First-principles data

Q: What does r2SCAN meta-GGA give for Zr3NiLiCuAl3 [No. 190] (at 3 GPa)?
A: The a is 6.488 Å, the cell parameter along the c axis is 7.974 Å, the crystal density is 5.527 g/cm^3, the mean nearest-neighbour (NN) spacing is 2.552 Å, the minimum first-shell distance around Cu is 2.503 Å and the longest Cu–neighbour distance in the first coordination sphere is 2.804 Å.